Calculated properties

When the band of the O-H stretch of OH bonded to Si (one mode per cell) at the reacting site before the step O-H* + O-Hf(OH)3* → (O)2Hf(OH)2* + H2O (earlier: HfCl4 binds at O-H and loses Cl as HCl, then H2O replaces the grafted group's Cl with OH, releasing HCl (three times)) on amorphous SiO₂ surface with 4.1 OH groups per nm² (1.5 nm² cell) is calculated with rev-vdW-DF2 (remark: one small patch, and a learned potential made the glass), the average interatomic distance in the bonds that stretch is 0.971 Å.
We ran rev-vdW-DF2 on the band of the Si-N stretch of NH2 bonded to Si (mixed with the motion of the slab's own bonds; rock of NH2 bonded to Si; 5 modes per cell) at the reacting site after the step N-H* + HfI4 → N-HfI3* + HI on β-phase Si₃N₄ (0001) surface with areal densities of 6.0 NH₂/nm² and 6.0 NH/nm² (1.5 nm² cell) (remark: the product may have lower forms) and found that its average interatomic distance in the bonds that stretch is 1.732 Å.